First-principles data

rhombohedral BaTiO3 | rigid-ion Morse (force field) (remark: doubtful) | ΔE relative to C2221 -29.95 meV per atom